Simulation summary

tetragonal AlRu5Mo4 (No. 123) | r²SCAN | lattice parameter a: 2.826 Å | unit-cell edge length c: 17.99 Å | mass per unit volume: 10.59 g/cm3 | nearest-neighbor distance averaged over all atoms: 2.670 Å | shortest Mo–neighbor distance in the first coordination shell: 2.666 Å | distance from molybdenum to the furthest atom in its first coordination sphere: 2.826 Å
orthorhombic Cd3Hg2Se4Te (No. 44), under biaxial strain of -2% in the (100) plane | GGA-PBEsol (remark: doubtful: it relaxed to a cell whose proportions differ from the given one's by over 8%) | elastic strain energy: 5.757 meV per atom | mean in-plane stress (negative in compression): -1.468 GPa
rhombohedral Al2Co3W3 (No. 155) | N12 | average DOS within approximately ±0.2 eV of the Fermi level: 0.886 states/eV per atom
trigonal KCsGe2Sb2 (No. 156) | PET-OMat-S (machine-learned potential) | cell volume per atom: 35.5 Å^3/atom
rhombohedral Pt2SiGe2 (No. 160) | PET-OMAD-S (machine-learned potential) | lowest q = 0 optical phonon frequency ν_opt (minus sign if imaginary): 14.10 cm-1
MgHgGe2P4 (I-4), +2.4% uniaxial strain along [001] | GGA-PBEsol | optical absorption threshold at 10 per micron: 1.753 eV | 589 nm reflectivity: 45.45 % | 589 nm refractive index: 4.353 | extinction coefficient k at 589 nm: 1.806 | 193 nm refractive index: 1.443 | extinction coefficient k at 193 nm: 2.444
tetragonal Zn5NiTi (No. 123), under biaxial strain of +1.6% in the (001) plane | WC | theoretical band gap: 0.00 eV
orthorhombic Mn3B4 (No. 71), under biaxial strain of -1% in the (010) plane | PBEsol+DMFT | largest paramagnetic-state d-shell local moment at long times: 1.112 μB | largest instantaneous d-shell magnetic moment: 2.140 μB | mass enhancement m*/m: 2.743